gaseous CrCp(CO)2(NO), name: dicarbonyl(cyclopentadienyl)(nitrosyl)chromium
functional: ωB97M-V//ωB97X-D3(BJ)
remark: spin-contaminated
Cr 3d share of the orbital emptied by vertical ionization: 70 %
C 2p share of the orbital emptied by vertical ionization: 14 %
O 2p share of the orbital emptied by vertical ionization: 13 %
root-mean-square radius of the orbital emptied by vertical ionization: 1.5 Å